Calculated properties

According to PBEsol, MgNb$_{2}$S$_{6}$ [C2/m] (remark: doubtful) has a static permittivity of 17.2.
At the PBEsol level, CdMg$_{2}$O$_{3}$ [P3m1] (remark: doubtful) shows a static permittivity of 7.7.
At the r2SCAN level, BeCu2SiS4 [I-42m] (+2% biaxial strain in the (100) plane) shows a static permittivity of 8.7.
According to r²SCAN+D4, SrIn$_{2}$Se$_{4}$ [I422] has a static permittivity of 12.2.
At the PBEsol level, CsHgInCl6 [P312] shows a static permittivity of 8.2.
According to PBEsol, BaCdO2 [Pnma] (on the lattice of SrCdO2) has a static permittivity of 14.0.
According to r2SCAN, HfO$_{2}$ [Pmn2$_{1}$] (+3.38% shear strain between [100] and [010]) has a static permittivity of 20.6. When HfO2 (phase not stated) is measured, the static permittivity is 25 (gate dielectric).
According to PBEsol+D4, zinc-blende AlAs [F-43m] (+1% biaxial strain in the (111) plane) has a static permittivity of 11.5. Experimentally, unstrained AlAs (F-43m) has a static permittivity of 10.06 (300 K).
At the PBEsol level, ScInAl2N4 [C2/m] shows a static permittivity of 31.0.
At the r²SCAN+D4 level, CuAgAl$_{2}$Br$_{8}$ [C2] shows a static permittivity of 4.8.
At the r2SCAN level, SrAgPO$_{4}$ [Cmcm] shows a static permittivity of 10.1.
At the PBEsol level, GaAl$_{3}$P$_{2}$Sb$_{2}$ [P-4m2] (+2% uniaxial strain along [001], other dimensions held) (remark: doubtful) shows a static permittivity of 13.6.